DFT results

Compound  System  Functional  Remark  Bond dissociation energy at 0 K [eV]
gas-phase dissociation GaMe(nPr) → GaMe + nPr  -  CCSD(T)//ωB97X-D3(BJ)  not checked against measurements  1.22
gas-phase dissociation NMe3 → NMe2 + CH3  parent molecule: trimethylamine  B2GP-PLYP-D3(BJ)//ωB97X-D3(BJ)  not checked against measurements  3.20